DFT results

According to r²SCAN, Mg2SiO4 (P1) has a bulk modulus B of 35 GPa. When Mg2SiO4 (orthorhombic) is measured, the bulk modulus is 128 GPa (single crystal, adiabatic, ultrasonic).
At the r²SCAN level, Mn2FeF6 (P4_2/mnm) shows a bulk modulus B of 103 GPa.
At the r²SCAN level, Fe2TiAl (Fm-3m) shows a bulk modulus B of 194 GPa.
According to PBEsol, NiRh4In3 (Im-3m) has a bulk modulus B of 188 GPa.
At the r²SCAN level, β-SiC shows a bulk modulus B of 227 GPa. Experiment gives it a bulk modulus of 225 GPa (cubic).
According to r²SCAN, Ba2MgC6O6N6 (R-3) has a bulk modulus B of 72 GPa.
At the r²SCAN level, RaZrF6 (Fm-3m) shows a bulk modulus B of 39 GPa.
According to r2SCAN+rVV10, MoP2S2 (P3m1) has a bulk modulus B of 45 GPa.
At the r²SCAN level, Cr3GaC (Pm-3m) shows a bulk modulus B of 144 GPa.
According to r²SCAN, ZrMoMn (Imma) has a bulk modulus B of 149 GPa.
At the r²SCAN level, Mo2NiB2 (P4/mbm) shows a bulk modulus B of 313 GPa.
According to r²SCAN, Rh4Cu (R-3m) has a bulk modulus B of 253 GPa.